Simulation summary

| formula | space group | case | functional | remark | computed minimum direct band gap [eV] |
|---|---|---|---|---|---|
| CdBe₄Te₅ | I4̄m2, #119 | - | PBEsol | - | 1.642 |
| LaLi₂NaP₂ | P3̄m1, #164 | - | HSE06 | - | 1.722 |
| Ga₄In₂Te₃Se₃ | Cm, #8 | atomically thin sheet, 1 ML | LDA | - | 1.461 |
| SnPb₃Se₄ | P4/mmm, #123 | (110) face, 6.1 Å thick film | HISS | - | 1.861 |
| W₂Nb₂O₁₁ | R3̄m, #166 | atomically thin sheet, 1 ML | r²SCAN+rVV10 | - | 2.859 |
| IrSbTe | P213 | (001) surface, 12.8 Å film | N12-SX | - | 0.858 |
| CuLaO₃ | P2₁/c, #14 | (001) face, 12.5 Å thick film | HISS | - | 3.378 |
| In2Ga2STe5 | Cm | (010) surface, 6.2 Å film | HSE06 | doubtful: the cells may differ in a second way, such as a distortion that only some of them made, so their differences needn't come from the stated change | 1.959 |
| hexagonal LaH₃O₃ | - | - | GW (G₀W₀@PBEsol) | - | 5.355 |
| MoSSe | R3m, #160 | atomically thin sheet, 1 ML | rVV10 | - | 1.514 |
| Cd5S3SeTe | Imm2 | (010) surface, 8.5 Å film | PBEsol | - | 1.045 |
| Sn2SSe3 | P-1 | sheet, 1 layer | HSE06+D3 | - | 1.721 |
| LaZrSbO6 | P312 | (11-20) surface, 5.4 Å film | HSE12s | - | 4.605 |
| In₆TeS₃Se₂ | Cm, #8 | atomically thin sheet, 1 ML | PBE0@PBE | - | 2.846 |
| ordered In₀.₅Ga₀.₅Te | P3̄m1, #164 | atomically thin sheet, 1 ML | LDA | - | 1.257 |
| Hg₄CdSe₄Te | I4̄m2, #119 | (100) face, 4.4 Å thick film | HSE06 | - | 1.836 |
| InGa3P3Sb | P3m1 | (11-20) surface, 10.1 Å film | mBEEF | - | 1.314 |
| Be₂CaN₂ | I4/mcm, #140 | - | LDA | - | 2.425 |
| Li4SrAs2 | R-3m | (11-20) surface, 8.7 Å film | HSE06 | - | 1.698 |
| MgZn2SSe2 | I-4m2 | (100) surface, 7.9 Å film | HSE06 | - | 3.272 |
| SnHgS | P3m1, #156 | - | LAK | - | 1.240 |
| Al₂CuAgS₄ | I4̄2m, #121 | (100) face, 8.0 Å thick film | HSE06 | - | 1.944 |
| Sn2InSbTe5 | Cmc21 | sheet, 1 layer | vdW-DF-C09 | - | 0.874 |
| TlO₄Br | Pnma, #62 | - | HSE06 | - | 4.773 |